DFT results

## CoLaSn<sub>6</sub> (P4/mmm, tetragonal), under 0.5 GPa
HSE06 results
theoretical band gap: 0.00 eV